Simulation summary

Boltzmann equation in r2SCAN, with Ga's mass set to 27 gives Y4Ga4O11 (P1, no. 1) (temperature: 300, grain: 20, mass of: Ga, mass: 27.0) an average lattice thermal conductivity at 300 K (BTE, r2SCAN) with the atomic mass of one element changed of 3.37 W/m-K, a r2SCAN Boltzmann-transport lattice thermal conductivity κ_l along the best-conducting direction at 300 K after mass substitution on one element of 3.75 W/m-K, a lattice thermal conductivity along the least conductive direction at 300 K (BTE, r2SCAN, one element's atomic mass modified) of 3.09 W/m-K, a κ_L,max/κ_L,min at 300 K (r²SCAN, BTE, mass of one element modified) of 1.21, an isotopically pure average lattice thermal conductivity at 300 K (r2SCAN, BTE, one element's mass changed) of 3.37 W/m-K and a mean relative phonon linewidth at 300 K (BTE, r2SCAN, one element's mass changed) of 3.24 %. Boltzmann equation in r2SCAN+rVV10, with Se's mass set to 127.6 gives AgZnInSe3 (Cm, no. 8) (temperature: 300, mass of: Se, mass: 127.6) an average lattice thermal conductivity at 300 K (BTE, r2SCAN) with the atomic mass of one element changed of 1.39 W/m-K, a r2SCAN Boltzmann-transport lattice thermal conductivity κ_l along the best-conducting direction at 300 K after mass substitution on one element of 1.66 W/m-K, a lattice thermal conductivity along the least conductive direction at 300 K (BTE, r2SCAN, one element's atomic mass modified) of 1.16 W/m-K, a κ_L,max/κ_L,min at 300 K (r²SCAN, BTE, mass of one element modified) of 1.43, an isotopically pure average lattice thermal conductivity at 300 K (r2SCAN, BTE, one element's mass changed) of 1.40 W/m-K and a mean relative phonon linewidth at 300 K (BTE, r2SCAN, one element's mass changed) of 4.00 %. Boltzmann equation in r2SCAN+rVV10, with Se's mass set to 32.1 gives antimony triselenide (Sb2Se3) (P2_1/c, no. 14) (temperature: 300, mass of: Se, mass: 32.1) an average lattice thermal conductivity at 300 K (BTE, r2SCAN) with the atomic mass of one element changed of 1.62 W/m-K, a r2SCAN Boltzmann-transport lattice thermal conductivity κ_l along the best-conducting direction at 300 K after mass substitution on one element of 2.37 W/m-K, a lattice thermal conductivity along the least conductive direction at 300 K (BTE, r2SCAN, one element's atomic mass modified) of 0.78 W/m-K, a κ_L,max/κ_L,min at 300 K (r²SCAN, BTE, mass of one element modified) of 3.04, an isotopically pure average lattice thermal conductivity at 300 K (r2SCAN, BTE, one element's mass changed) of 1.64 W/m-K and a mean relative phonon linewidth at 300 K (BTE, r2SCAN, one element's mass changed) of 2.32 %. Boltzmann equation in r2SCAN, with Li's mass set to 1 gives Li2HfN2 (P-3m1, no. 164) (temperature: 300, mass of: Li, mass: 1.0) an average lattice thermal conductivity at 300 K (BTE, r2SCAN) with the atomic mass of one element changed of 19.48 W/m-K, a r2SCAN Boltzmann-transport lattice thermal conductivity κ_l along the best-conducting direction at 300 K after mass substitution on one element of 23.88 W/m-K, a lattice thermal conductivity along the least conductive direction at 300 K (BTE, r2SCAN, one element's atomic mass modified) of 10.67 W/m-K, a κ_L,max/κ_L,min at 300 K (r²SCAN, BTE, mass of one element modified) of 2.24, an isotopically pure average lattice thermal conductivity at 300 K (r2SCAN, BTE, one element's mass changed) of 19.70 W/m-K and a mean relative phonon linewidth at 300 K (BTE, r2SCAN, one element's mass changed) of 2.10 %. Boltzmann equation in r2SCAN+rVV10, with Hg's mass set to 112.4 predicts that Mg2HgSe3 (Cc, no. 9) (temperature: 300, mass of: Hg, mass: 112.4) has an average lattice thermal conductivity at 300 K (BTE, r2SCAN) with the atomic mass of one element changed of 1.62 W/m-K, a r2SCAN Boltzmann-transport lattice thermal conductivity κ_l along the best-conducting direction at 300 K after mass substitution on one element of 1.82 W/m-K, a lattice thermal conductivity along the least conductive direction at 300 K (BTE, r2SCAN, one element's atomic mass modified) of 1.47 W/m-K, a κ_L,max/κ_L,min at 300 K (r²SCAN, BTE, mass of one element modified) of 1.24, an isotopically pure average lattice thermal conductivity at 300 K (r2SCAN, BTE, one element's mass changed) of 1.64 W/m-K and a mean relative phonon linewidth at 300 K (BTE, r2SCAN, one element's mass changed) of 2.50 %. Boltzmann equation in r2SCAN, with N's mass set to 4 predicts that wurtsalt ZnZrN2 (temperature: 300, grain: 20, mass of: N, mass: 4.0) has an average lattice thermal conductivity at 300 K (BTE, r2SCAN) with the atomic mass of one element changed of 9.92 W/m-K, a r2SCAN Boltzmann-transport lattice thermal conductivity κ_l along the best-conducting direction at 300 K after mass substitution on one element of 10.50 W/m-K, a lattice thermal conductivity along the least conductive direction at 300 K (BTE, r2SCAN, one element's atomic mass modified) of 8.77 W/m-K, a κ_L,max/κ_L,min at 300 K (r²SCAN, BTE, mass of one element modified) of 1.20, an isotopically pure average lattice thermal conductivity at 300 K (r2SCAN, BTE, one element's mass changed) of 10.33 W/m-K and a mean relative phonon linewidth at 300 K (BTE, r2SCAN, one element's mass changed) of 2.40 %. Boltzmann equation in r2SCAN+rVV10, with Ga's mass set to 192.2 predicts that CuGaSnS4 (Imma) (temperature: 300, mass of: Ga, mass: 192.2) has an average lattice thermal conductivity at 300 K (BTE, r2SCAN) with the atomic mass of one element changed of 3.99 W/m-K, a r2SCAN Boltzmann-transport lattice thermal conductivity κ_l along the best-conducting direction at 300 K after mass substitution on one element of 4.06 W/m-K, a lattice thermal conductivity along the least conductive direction at 300 K (BTE, r2SCAN, one element's atomic mass modified) of 3.89 W/m-K, a κ_L,max/κ_L,min at 300 K (r²SCAN, BTE, mass of one element modified) of 1.04, an isotopically pure average lattice thermal conductivity at 300 K (r2SCAN, BTE, one element's mass changed) of 4.02 W/m-K and a mean relative phonon linewidth at 300 K (BTE, r2SCAN, one element's mass changed) of 2.81 %. Boltzmann equation in r2SCAN, with Pb's mass set to 88.9 gives PbNd3O6 (R-3, no. 148) (temperature: 300, mass of: Pb, mass: 88.9) an average lattice thermal conductivity at 300 K (BTE, r2SCAN) with the atomic mass of one element changed of 4.79 W/m-K, a r2SCAN Boltzmann-transport lattice thermal conductivity κ_l along the best-conducting direction at 300 K after mass substitution on one element of 4.95 W/m-K, a lattice thermal conductivity along the least conductive direction at 300 K (BTE, r2SCAN, one element's atomic mass modified) of 4.72 W/m-K, a κ_L,max/κ_L,min at 300 K (r²SCAN, BTE, mass of one element modified) of 1.05, an isotopically pure average lattice thermal conductivity at 300 K (r2SCAN, BTE, one element's mass changed) of 4.81 W/m-K and a mean relative phonon linewidth at 300 K (BTE, r2SCAN, one element's mass changed) of 2.47 %. Boltzmann equation in r2SCAN, with O's mass set to 32.1 gives CaFe2O4-type strontium yttrium oxide (temperature: 300, mass of: O, mass: 32.1) an average lattice thermal conductivity at 300 K (BTE, r2SCAN) with the atomic mass of one element changed of 3.64 W/m-K, a r2SCAN Boltzmann-transport lattice thermal conductivity κ_l along the best-conducting direction at 300 K after mass substitution on one element of 5.85 W/m-K, a lattice thermal conductivity along the least conductive direction at 300 K (BTE, r2SCAN, one element's atomic mass modified) of 2.46 W/m-K, a κ_L,max/κ_L,min at 300 K (r²SCAN, BTE, mass of one element modified) of 2.38, an isotopically pure average lattice thermal conductivity at 300 K (r2SCAN, BTE, one element's mass changed) of 3.65 W/m-K and a mean relative phonon linewidth at 300 K (BTE, r2SCAN, one element's mass changed) of 2.09 %. Boltzmann equation in r2SCAN, with O's mass set to 4 predicts that rock salt strontia (Fm-3m, no. 225) (temperature: 300, mass of: O, mass: 4.0) has an average lattice thermal conductivity at 300 K (BTE, r2SCAN) with the atomic mass of one element changed of 28.74 W/m-K, a r2SCAN Boltzmann-transport lattice thermal conductivity κ_l along the best-conducting direction at 300 K after mass substitution on one element of 28.74 W/m-K, a lattice thermal conductivity along the least conductive direction at 300 K (BTE, r2SCAN, one element's atomic mass modified) of 28.74 W/m-K, a κ_L,max/κ_L,min at 300 K (r²SCAN, BTE, mass of one element modified) of 1.00, an isotopically pure average lattice thermal conductivity at 300 K (r2SCAN, BTE, one element's mass changed) of 29.73 W/m-K and a mean relative phonon linewidth at 300 K (BTE, r2SCAN, one element's mass changed) of 2.02 %. Boltzmann equation in r2SCAN+rVV10, with Hg's mass set to 65.4 predicts that Hg2ZnTe3 (Imm2) (temperature: 300, mass of: Hg, mass: 65.4) has an average lattice thermal conductivity at 300 K (BTE, r2SCAN) with the atomic mass of one element changed of 1.43 W/m-K, a r2SCAN Boltzmann-transport lattice thermal conductivity κ_l along the best-conducting direction at 300 K after mass substitution on one element of 1.51 W/m-K, a lattice thermal conductivity along the least conductive direction at 300 K (BTE, r2SCAN, one element's atomic mass modified) of 1.31 W/m-K, a κ_L,max/κ_L,min at 300 K (r²SCAN, BTE, mass of one element modified) of 1.16, an isotopically pure average lattice thermal conductivity at 300 K (r2SCAN, BTE, one element's mass changed) of 1.43 W/m-K and a mean relative phonon linewidth at 300 K (BTE, r2SCAN, one element's mass changed) of 4.47 %. Boltzmann equation in r2SCAN, with Ge's mass set to 28.1 gives Na4Ca2MgGe2N6 (C2/m, no. 12) (temperature: 300, mass of: Ge, mass: 28.1) an average lattice thermal conductivity at 300 K (BTE, r2SCAN) with the atomic mass of one element changed of 4.74 W/m-K, a r2SCAN Boltzmann-transport lattice thermal conductivity κ_l along the best-conducting direction at 300 K after mass substitution on one element of 7.18 W/m-K, a lattice thermal conductivity along the least conductive direction at 300 K (BTE, r2SCAN, one element's atomic mass modified) of 3.41 W/m-K, a κ_L,max/κ_L,min at 300 K (r²SCAN, BTE, mass of one element modified) of 2.11, an isotopically pure average lattice thermal conductivity at 300 K (r2SCAN, BTE, one element's mass changed) of 4.77 W/m-K and a mean relative phonon linewidth at 300 K (BTE, r2SCAN, one element's mass changed) of 3.20 %. Boltzmann equation in r2SCAN, with Na's mass set to 132.9 gives olivine-type NaTmGeO4 (temperature: 300, mass of: Na, mass: 132.9) an average lattice thermal conductivity at 300 K (BTE, r2SCAN) with the atomic mass of one element changed of 3.39 W/m-K, a r2SCAN Boltzmann-transport lattice thermal conductivity κ_l along the best-conducting direction at 300 K after mass substitution on one element of 3.90 W/m-K, a lattice thermal conductivity along the least conductive direction at 300 K (BTE, r2SCAN, one element's atomic mass modified) of 2.87 W/m-K, a κ_L,max/κ_L,min at 300 K (r²SCAN, BTE, mass of one element modified) of 1.36, an isotopically pure average lattice thermal conductivity at 300 K (r2SCAN, BTE, one element's mass changed) of 3.41 W/m-K and a mean relative phonon linewidth at 300 K (BTE, r2SCAN, one element's mass changed) of 2.16 %. Boltzmann equation in r2SCAN, with Sb's mass set to 31 gives Al2SbP (I-42d) (temperature: 300, mass of: Sb, mass: 31.0) an average lattice thermal conductivity at 300 K (BTE, r2SCAN) with the atomic mass of one element changed of 59.65 W/m-K, a r2SCAN Boltzmann-transport lattice thermal conductivity κ_l along the best-conducting direction at 300 K after mass substitution on one element of 60.71 W/m-K, a lattice thermal conductivity along the least conductive direction at 300 K (BTE, r2SCAN, one element's atomic mass modified) of 57.54 W/m-K, a κ_L,max/κ_L,min at 300 K (r²SCAN, BTE, mass of one element modified) of 1.06, an isotopically pure average lattice thermal conductivity at 300 K (r2SCAN, BTE, one element's mass changed) of 59.84 W/m-K and a mean relative phonon linewidth at 300 K (BTE, r2SCAN, one element's mass changed) of 0.39 %. Boltzmann equation in r2SCAN+rVV10, with S's mass set to 127.6 gives Mg2TeS (R3m, no. 160) (temperature: 300, grain: 20, mass of: S, mass: 127.6) an average lattice thermal conductivity at 300 K (BTE, r2SCAN) with the atomic mass of one element changed of 12.29 W/m-K, a r2SCAN Boltzmann-transport lattice thermal conductivity κ_l along the best-conducting direction at 300 K after mass substitution on one element of 13.04 W/m-K, a lattice thermal conductivity along the least conductive direction at 300 K (BTE, r2SCAN, one element's atomic mass modified) of 10.78 W/m-K, a κ_L,max/κ_L,min at 300 K (r²SCAN, BTE, mass of one element modified) of 1.21, an isotopically pure average lattice thermal conductivity at 300 K (r2SCAN, BTE, one element's mass changed) of 12.91 W/m-K and a mean relative phonon linewidth at 300 K (BTE, r2SCAN, one element's mass changed) of 0.89 %. Boltzmann equation in r2SCAN, with Si's mass set to 122 gives PtSiSb (Pbca, no. 61) (temperature: 300, mass of: Si, mass: 122.0) an average lattice thermal conductivity at 300 K (BTE, r2SCAN) with the atomic mass of one element changed of 10.43 W/m-K, a r2SCAN Boltzmann-transport lattice thermal conductivity κ_l along the best-conducting direction at 300 K after mass substitution on one element of 12.62 W/m-K, a lattice thermal conductivity along the least conductive direction at 300 K (BTE, r2SCAN, one element's atomic mass modified) of 8.41 W/m-K, a κ_L,max/κ_L,min at 300 K (r²SCAN, BTE, mass of one element modified) of 1.50, an isotopically pure average lattice thermal conductivity at 300 K (r2SCAN, BTE, one element's mass changed) of 10.56 W/m-K and a mean relative phonon linewidth at 300 K (BTE, r2SCAN, one element's mass changed) of 0.34 %. Boltzmann equation in r2SCAN+rVV10, with Li's mass set to 108 predicts that Li2SnSe3 (Cc, no. 9) (temperature: 300, mass of: Li, mass: 108.0) has an average lattice thermal conductivity at 300 K (BTE, r2SCAN) with the atomic mass of one element changed of 1.37 W/m-K, a r2SCAN Boltzmann-transport lattice thermal conductivity κ_l along the best-conducting direction at 300 K after mass substitution on one element of 1.67 W/m-K, a lattice thermal conductivity along the least conductive direction at 300 K (BTE, r2SCAN, one element's atomic mass modified) of 1.16 W/m-K, a κ_L,max/κ_L,min at 300 K (r²SCAN, BTE, mass of one element modified) of 1.44, an isotopically pure average lattice thermal conductivity at 300 K (r2SCAN, BTE, one element's mass changed) of 1.40 W/m-K and a mean relative phonon linewidth at 300 K (BTE, r2SCAN, one element's mass changed) of 3.02 %. Boltzmann equation in r2SCAN, with P's mass set to 74.9 predicts that Cu3PSe2S2 (C2, no. 5) (temperature: 300, mass of: P, mass: 74.9) has an average lattice thermal conductivity at 300 K (BTE, r2SCAN) with the atomic mass of one element changed of 3.24 W/m-K, a r2SCAN Boltzmann-transport lattice thermal conductivity κ_l along the best-conducting direction at 300 K after mass substitution on one element of 3.61 W/m-K, a lattice thermal conductivity along the least conductive direction at 300 K (BTE, r2SCAN, one element's atomic mass modified) of 2.87 W/m-K, a κ_L,max/κ_L,min at 300 K (r²SCAN, BTE, mass of one element modified) of 1.26, an isotopically pure average lattice thermal conductivity at 300 K (r2SCAN, BTE, one element's mass changed) of 3.25 W/m-K and a mean relative phonon linewidth at 300 K (BTE, r2SCAN, one element's mass changed) of 4.08 %. Boltzmann equation in r2SCAN, with Mg's mass set to 65.4 gives MgBe2Te3 (Cc) (temperature: 300, mass of: Mg, mass: 65.4) an average lattice thermal conductivity at 300 K (BTE, r2SCAN) with the atomic mass of one element changed of 10.75 W/m-K, a r2SCAN Boltzmann-transport lattice thermal conductivity κ_l along the best-conducting direction at 300 K after mass substitution on one element of 11.10 W/m-K, a lattice thermal conductivity along the least conductive direction at 300 K (BTE, r2SCAN, one element's atomic mass modified) of 10.31 W/m-K, a κ_L,max/κ_L,min at 300 K (r²SCAN, BTE, mass of one element modified) of 1.08, an isotopically pure average lattice thermal conductivity at 300 K (r2SCAN, BTE, one element's mass changed) of 11.30 W/m-K and a mean relative phonon linewidth at 300 K (BTE, r2SCAN, one element's mass changed) of 0.67 %. Boltzmann equation in r2SCAN, with Sn's mass set to 178.5 predicts that Hf3SnO8 (P1, no. 1) (temperature: 300, mass of: Sn, mass: 178.5) has an average lattice thermal conductivity at 300 K (BTE, r2SCAN) with the atomic mass of one element changed of 7.05 W/m-K, a r2SCAN Boltzmann-transport lattice thermal conductivity κ_l along the best-conducting direction at 300 K after mass substitution on one element of 7.70 W/m-K, a lattice thermal conductivity along the least conductive direction at 300 K (BTE, r2SCAN, one element's atomic mass modified) of 6.07 W/m-K, a κ_L,max/κ_L,min at 300 K (r²SCAN, BTE, mass of one element modified) of 1.27, an isotopically pure average lattice thermal conductivity at 300 K (r2SCAN, BTE, one element's mass changed) of 7.09 W/m-K and a mean relative phonon linewidth at 300 K (BTE, r2SCAN, one element's mass changed) of 1.70 %. Boltzmann equation in r2SCAN, with Si's mass set to 116.2 predicts that chalcopyrite magnesium silicon arsenide (I-42d, no. 122) (temperature: 300, mass of: Si, mass: 116.2) has an average lattice thermal conductivity at 300 K (BTE, r2SCAN) with the atomic mass of one element changed of 15.09 W/m-K, a r2SCAN Boltzmann-transport lattice thermal conductivity κ_l along the best-conducting direction at 300 K after mass substitution on one element of 16.01 W/m-K, a lattice thermal conductivity along the least conductive direction at 300 K (BTE, r2SCAN, one element's atomic mass modified) of 14.63 W/m-K, a κ_L,max/κ_L,min at 300 K (r²SCAN, BTE, mass of one element modified) of 1.09, an isotopically pure average lattice thermal conductivity at 300 K (r2SCAN, BTE, one element's mass changed) of 15.32 W/m-K and a mean relative phonon linewidth at 300 K (BTE, r2SCAN, one element's mass changed) of 0.60 %. Boltzmann equation in r2SCAN, with Ba's mass set to 87.6 predicts that CaFe2O4-type BaGd2O4 (temperature: 300, mass of: Ba, mass: 87.6) (remark: without scattering by spins) has an average lattice thermal conductivity at 300 K (BTE, r2SCAN) with the atomic mass of one element changed of 4.65 W/m-K, a r2SCAN Boltzmann-transport lattice thermal conductivity κ_l along the best-conducting direction at 300 K after mass substitution on one element of 7.47 W/m-K, a lattice thermal conductivity along the least conductive direction at 300 K (BTE, r2SCAN, one element's atomic mass modified) of 3.06 W/m-K, a κ_L,max/κ_L,min at 300 K (r²SCAN, BTE, mass of one element modified) of 2.44, an isotopically pure average lattice thermal conductivity at 300 K (r2SCAN, BTE, one element's mass changed) of 4.69 W/m-K and a BTE-calculated LTC along the a axis at 300 K using r2SCAN with one element assigned a different mass of 3.44 W/m-K. Boltzmann equation in r2SCAN, with Cd's mass set to 280 gives Ag2CdGeTe4 (I-4) (temperature: 300, mass of: Cd, mass: 280.0) an average lattice thermal conductivity at 300 K (BTE, r2SCAN) with the atomic mass of one element changed of 0.94 W/m-K, a r2SCAN Boltzmann-transport lattice thermal conductivity κ_l along the best-conducting direction at 300 K after mass substitution on one element of 0.96 W/m-K, a lattice thermal conductivity along the least conductive direction at 300 K (BTE, r2SCAN, one element's atomic mass modified) of 0.93 W/m-K, a κ_L,max/κ_L,min at 300 K (r²SCAN, BTE, mass of one element modified) of 1.03, an isotopically pure average lattice thermal conductivity at 300 K (r2SCAN, BTE, one element's mass changed) of 0.95 W/m-K and a mean relative phonon linewidth at 300 K (BTE, r2SCAN, one element's mass changed) of 4.94 %. Boltzmann equation in r2SCAN+rVV10, with S's mass set to 79 gives In2GeS (I-42d, no. 122) (temperature: 300, mass of: S, mass: 79.0) an average lattice thermal conductivity at 300 K (BTE, r2SCAN) with the atomic mass of one element changed of 6.70 W/m-K, a r2SCAN Boltzmann-transport lattice thermal conductivity κ_l along the best-conducting direction at 300 K after mass substitution on one element of 6.80 W/m-K, a lattice thermal conductivity along the least conductive direction at 300 K (BTE, r2SCAN, one element's atomic mass modified) of 6.50 W/m-K, a κ_L,max/κ_L,min at 300 K (r²SCAN, BTE, mass of one element modified) of 1.05, an isotopically pure average lattice thermal conductivity at 300 K (r2SCAN, BTE, one element's mass changed) of 6.75 W/m-K and a mean relative phonon linewidth at 300 K (BTE, r2SCAN, one element's mass changed) of 1.52 %.